A (0 0 1) slab of C2 Ta1 Ti1 (P4/mmm, #123) was studied in DFT (r2SCAN), where its surface energy equals 1.7 J/m2. Within DFT (r2SCAN), Ir3Se8 (R-3) is found to have a volume of 20 Å³/atom.